DFT results

formula, space group, system, functional, calculated Eg [eV]
Cd2ZnCl6, C2/m, "biaxially strained by +1.6% in the (010) plane, cell otherwise fixed", GLLB-SC, 6.0
MgZnAl4O8, F-43m, at 10 GPa, HSE06@PBE, 6.6
Sn2GeSiO8, Cmm2, "biaxially strained by -3.6% in the (010) plane, cell otherwise fixed", PBE, 2.2
Ga4PAs2Sb, R3m, +1% biaxial strain in the (0001) plane, PBEsol, 0.0
LiHgB2Si2, P-3m1, at 3 GPa, vdW-DF-C09, 0.0
ScBN2, P3m1, -, GW (G₀W₀@PBE), 3.0
Zr2InC MAX phase, P63/mmc, -1% biaxial strain in the (0001) plane, rSCAN, 0.0
CaLaAuSi3, Amm2, "biaxially strained by -2.25% in the (001) plane, cell otherwise fixed", LDA, 0.0